hydroxylated m-HfO₂(1̄11) with terminal and bridging OH coverages of 2.3 and 2.3 nm⁻², surface Hf atom (bonded to 6 O, and to Cl of the adsorbate; 1.9 Å below the adsorbate-free surface's top heavy atom; one of 2 alike) beside the adsorbed product of the step O-MoCl4* + H2O → O-MoCl3(OH)* + HCl (earlier: MoCl5 binds at O-H and loses Cl as HCl), adsorbed at a surface density of 0.76 × 10¹⁴ per cm²; PBEsol ΔSCF on r2SCAN+rVV10 geometries (remark: its lab check passed, but had no case like this; its calibration, in a metal, may not carry over; the product may have lower forms; less sure for a transition metal in a compound); binding energy E_b of the hafnium 4f7/2 level with respect to the vacuum level of the surface without adsorbates (calibrated to one measured line): 21.05 eV
hydroxyl-covered monoclinic ZrO₂(001) with a bridging OH density of 7.5 × 10¹⁴ cm⁻², Hf atom (in C4H13HfN2O; bonded to 2 N and O, and to 3 O of the surface) of the adsorbed product of the step O-Hf(NMe2)3* + H2O → O-Hf(NMe2)2(OH)* + HNMe2 (earlier: Hf(NMe2)4 binds at O-H and loses NMe2 as HNMe2), adsorbed at a surface density of 0.93 × 10¹⁴ per cm²; HSE06 ΔSCF on r2SCAN+rVV10 geometries (remark: its lab check passed, but had no case like this; its calibration, in a metal, may not carry over; the product may have lower forms; less sure for a transition metal in a compound); binding energy E_b of the hafnium 4f7/2 level with respect to the vacuum level of the surface without adsorbates (calibrated to one measured line): 20.67 eV